[HSE06//r2SCAN+rVV10] initially adsorbate-free 4H-SiC(11-20) bearing 14.9 adsorbed HF per nm², removal of one surface atom as SiF3(g), surface area of 1.07 nm² per cell (remark: not checked against measurements; a rebuilt layer, which a real surface needn't reach; an upper bound): ΔE_removal at the most favorable site found, with any ligands drawn from the surface = 4.21 eV
[r2SCAN+rVV10] diamond(100)-(2×1), with one H on each dimer atom, after replacing 7.9 H per nm² by F, removal of one surface atom as CF2(g), surface area of 1.01 nm² per cell (remark: not checked against measurements; an upper bound): ΔE_removal at the most favorable site found, with any ligands drawn from the surface = 8.44 eV
[r2SCAN+rVV10] mixed H/Br-terminated Ge(100)-(2×1), made from the one-H-per-dimer-atom surface by replacing 6.3 H per nm² with Br, removal of one surface atom as GeBr(g), surface area of 1.28 nm² per cell (remark: not checked against measurements; an upper bound): ΔE_removal at the most favorable site found, with any ligands drawn from the surface = 4.80 eV